| Formula | Symmetry | Method | Remark | Volume [Å³/atom] |
|---|---|---|---|---|
| Ru5Co | P-3m1, #164 | r²SCAN | doubtful | 13 |